Computed values

formula; space group; system; theory; result
NaSiB3; #166; -; r²SCAN+rVV10; average volume per atom 11.7 A^3/atom
BaPd; P63/mmc; (20-21) surface; PBEsol; γ_surf 0.68 J m⁻²
Zr37N38; R-3; -; r2SCAN; "density 7.10 g/cm^3; decomposition energy (negative if stable) 9 meV per atom; cohesive energy of the solid 7.16 eV atom⁻¹; N(E_F) 0.27 per eV per atom"
Nb35ReN18(010) slab; #8; -; r2SCAN; γ_surf 2.78 J m⁻²
SiSBr2; C2/c; (110) surface; r2SCAN; γ_surf 0.03 J m⁻²
Ir32ZnAl31; Im-3m; -; r2SCAN; E_f -1.02 eV atom⁻¹
Ti7Ge16WO48(1-10) slab; #1; -; r2SCAN; γ_surf 0.71 J m⁻²
SrZn15S16; #156; -; r²SCANh; average volume per atom 20.4 A^3/atom
CuAu-I ordered InGaAs2; #115; -; r²SCAN+rVV10; total magnetic moment per atom 0.00 μ_B/atom
DyRh2B2; I4/mmm; (103) surface; r2SCAN; γ_surf 1.82 J m⁻²
In2TiWB4O6N4; P312; -; r2SCAN; average volume per atom 15.7 A^3/atom
Cu2InGaTe2Se2; #5; -; HSE06; calculated band-gap energy 0.98 eV